amorphous indium zinc oxide with an atomic In:Zn ratio of 5:1, In atom (bonded to 5 O; to 6 O without the defect; 2.49 Å from the defect) at an O vacancy (charge 0; the missing O was bonded to 4 In; nearest metals In at 1.9 Å, In at 2.3 Å, In at 2.5 Å, In at 2.7 Å and Zn at 3.1 Å) / DFT-r2SCAN (remark: not checked against measurements; a learned potential made the glass; it may ionize in a larger cell; with the core hole its sign may differ) / initial-state ΔBE(In 1s) vs. the In mean in the defect-free film 0.35 eV / In 1s BE shift (initial state only, same atom, defective minus pristine) 0.34 eV
amorphous In-Ga-Zn-O (In:Ga:Zn = 3:1:1), In atom (bonded to 6 O; 3.44 Å from the defect) at interstitial H (charge -1; as H on metal; nearest metals In at 1.9 Å, In at 2.0 Å, Zn at 2.7 Å, Ga at 2.9 Å and In at 3.4 Å) / DFT-r2SCAN (remark: not checked against measurements; a learned potential made the glass; usually not the lowest form at this charge; without the cell's charged background, about 0.2 eV higher per unit of positive charge; with the core hole its sign may differ) / initial-state ΔBE(In 1s) vs. the In mean in the defect-free film 0.06 eV / In 1s BE shift (initial state only, same atom, defective minus pristine) -0.20 eV
amorphous In-Ga-Zn-O (In:Ga:Zn = 5:1:3), In atom (bonded to 6 O; 3.14 Å from the defect) at interstitial H (charge +1; as a hydroxyl; nearest metals Ga at 2.5 Å, In at 2.6 Å, In at 2.6 Å, In at 2.9 Å and In at 3.1 Å) / DFT-r2SCAN (remark: not checked against measurements; a learned potential made the glass; without the cell's charged background, about 0.2 eV higher per unit of positive charge; with the core hole its sign may differ) / initial-state ΔBE(In 1s) vs. the In mean in the defect-free film -0.28 eV / In 1s BE shift (initial state only, same atom, defective minus pristine) 0.17 eV
amorphous indium gallium oxide with an atomic In:Ga ratio of 2:1, In atom (bonded to 6 O; 2.55 Å from the defect) at interstitial H (charge +1; as a hydroxyl; nearest metals In at 2.5 Å, In at 2.6 Å, In at 2.8 Å, Ga at 2.8 Å and In at 3.1 Å) / DFT-r2SCAN (remark: not checked against measurements; a learned potential made the glass; without the cell's charged background, about 0.2 eV higher per unit of positive charge; with the core hole its sign may differ) / initial-state ΔBE(In 1s) vs. the In mean in the defect-free film -0.10 eV / In 1s BE shift (initial state only, same atom, defective minus pristine) 0.12 eV